Computed values

PET-MAD-S 1.6 (machine-learned potential) run on Au₃In [Pm3̄m], neutral carbon in an interstitial position, 32-atom supercell, Au-rich conditions finished: formation energy E_f = 3.80 eV
DFT (PBEsol) run on CeRh₂Ge₂ [I4/mmm] finished: heat of formation = -0.86 eV/atom
HSE06 hybrid DFT run on CsCaSbCl₆ (112̄0) [P312], slab thickness = 10.5 Å finished: computed energy band gap = 4.15 eV
r2SCAN meta-GGA run on Cu₂CdGeS₃Se [Cm] finished: unit-cell edge length a = 7.871 angstrom, b = 7.862 angstrom, length of lattice vector c = 6.582 angstrom
rVV10 run on Pd₂GeO₆ [C2/m] finished: directionally averaged hole effective mass (harmonic mean) = 2.323 m0, Hill-averaged shear modulus G_H = 45.49 GPa, VRH-averaged elastic modulus E = 114.4 GPa, Voigt-Reuss-Hill Poisson ratio ν_VRH = 0.258
DFT-LDA run on Cu3InSe4 [I-42m], (100) surface, 14.0 Å film (remark: doubtful: it includes the strain energy of another functional's geometry) finished: E_surf = 0.85 J/m^2
r²SCAN+SOC run on Pt₇PdGe₂Si₆ [Pm], neutral native platinum interstitial, 32-site supercell, all Δμ = 0 relative to the elemental phases (remark: doubtful: it includes the strain energy of another functional's geometry) finished: formation energy E_f = 1.26 eV
PET-OMAD-S (machine-learned potential) run on Y₂ScZn (110) [P4mm], slab thickness = 7.3 Å finished: E_surf = 0.95 J/m^2
DFT (PBEsol) run on Cd₈PS₅Te₂ [P1], near configuration finished: pair association energy (negative favors association) = -0.153 eV
PET-OMat-S (machine-learned potential) run on SrRhCoSi₂ [I4̄m2] finished: softest optical mode frequency at q = 0 (negative if unstable) = 139.7 cm-1
HSE06+D3(BJ) run on ThOI2 [R3m], sheet, 1 layer finished: computed energy band gap = 2.54 eV
MACE-MPA-0+D3(BJ) (machine-learned potential) run on ThOHCl [R-3m] finished: Hill-averaged shear modulus G_H = 32.58 GPa, VRH-averaged elastic modulus E = 83.22 GPa, elastic stiffness c11 = 165.1 GPa, elastic stiffness c12 = 57.18 GPa, elastic stiffness c13 = 8.87 GPa, elastic stiffness c33 = 107.7 GPa
r2SCAN meta-GGA run on Co₆Zn₂CdSi₃ [Cmmm] finished: average distance from Cd to its 14 nearest neighbors = 2.738 angstrom
WC run on Ti₃SiO₈ [Pm], bismuth incorporated on the titanium sublattice (site 3 of 3), sublattice concentration 1/6 finished: computed maximum gap around the Fermi energy = 1.230 eV, computed occupied-unoccupied gap = 0.123 eV
r2SCAN meta-GGA run on Sn₃Ge₄Si₅ [Cm], antimony incorporated on the tin sublattice (next to 2 Ge, 1 Si and 1 Sn), sublattice concentration 1/6 finished: unit-cell edge length a = 21.37 angstrom, b = 4.090 angstrom, length of lattice vector c = 6.706 angstrom, average distance from the dopant site to its 4 nearest neighbors = 2.718 angstrom, change in cell volume per atom = 0.307 %
r²SCAN+rVV10 run on Ti₄CrC₂N₃ [R3m], fluorine incorporated on the nitrogen sublattice (site 1 of 3), sublattice concentration 1/12 (remark: doubtful: it includes the strain energy of another functional's geometry) finished: substitution energy E_sub = -0.44 eV
WC run on La₃Cu (100) [Pnma], slab thickness = 3.5 Å finished: vacuum work function = 1.92 eV
HSE06 hybrid DFT run on PdSe₂ (palladium diselenide), (112̄0) slab, thickness of about 8 Å, with substitution of the outermost Pd by Mo finished: computed energy band gap = 0.00 eV
DFT-LDA run on Ca2Mg3La [P4/mmm] finished: near-Fermi-level density of states (DOS, window half-width ≈ 0.4 eV) = 0.935 states/eV per atom
PET-OMat-S (machine-learned potential) run on LuAuIn [P6̄2m] finished: volume = 22.3 A^3/atom
r2SCAN meta-GGA run on NbWMo₄ (100) [Cmm2], slab thickness = 6.3 Å finished: E_surf = 3.51 J/m^2
r2SCAN meta-GGA run on PbTe₃ [P4/nmm], aluminum incorporated on the lead sublattice, sublattice concentration 1/8 finished: substitution energy E_sub = 0.12 eV
HSE06 hybrid DFT run on Al2BAs3 [I-4m2], neutral As-on-B antisite, 30-atom cell (remark: doubtful) finished: computed maximum gap around the Fermi energy = 0.401 eV
DFT (PBEsol) run on Mg₃RhPd₂Ga₃ [P6̄2m] finished: near-Fermi-level density of states (DOS, window half-width ≈ 0.4 eV) = 0.399 states/eV per atom
DFT (PBEsol) run on NiPd3Au2Zn2 [Fmmm] finished: compression modulus = 176 GPa
rVV10 run on Ru₂AlSi (110) [P4/mmm], slab thickness = 8.3 Å (remark: doubtful) finished: near-Fermi-level density of states (DOS, window half-width ≈ 0.2 eV) = 0.627 states/eV per atom
r2SCAN meta-GGA run on Cu2GaAlO4 [Pmma], neutral Ga-on-Cu antisite (site 2 of 2), 32-atom cell, from the pure elements finished: formation energy E_f = 0.51 eV
r2SCAN meta-GGA run on PtNiCuAl₃ [P3m1], neutral copper on the platinum site, 36-atom host supercell finished: average displacement of first-nearest-neighbor atoms away from the defect site = -0.034 angstrom, largest displacement of a host atom = 0.039 angstrom
HSE06 hybrid DFT run on IrAgCu6 [P4/mmm], neutral Cu vacancy (next to 2 Ag, 8 Cu and 2 Ir), 32-atom cell, from the pure elements (remark: doubtful: it includes the strain energy of another functional's geometry) finished: formation energy E_f = 1.28 eV
MS-PBEl run on MgNiSi [P4/nmm] finished: near-Fermi-level density of states (DOS, window half-width ≈ 0.4 eV) = 0.518 states/eV per atom
DFT (PBEsol) run on quadruple perovskite Fe₄Cu₃CdO₁₂, neutral iron vacancy, 40-atom host supercell finished: near-Fermi-level density of states (DOS, window half-width ≈ 0.4 eV) = 0.433 states/eV per atom, spin polarization P close to the Fermi level = -25.94 %, net spin magnetization integrated over the cell = 13.47 Bohr magnetons, max. atomic spin moment m_s = 1.683 Bohr magnetons
HSE06 hybrid DFT run on rhombohedral UCdO₄, gallium incorporated on the cadmium sublattice, sublattice concentration 1/4 finished: computed maximum gap around the Fermi energy = 2.333 eV, computed occupied-unoccupied gap = 0.000 eV, net spin magnetization integrated over the cell = 1 Bohr magnetons, max. atomic spin moment m_s = 0.336 Bohr magnetons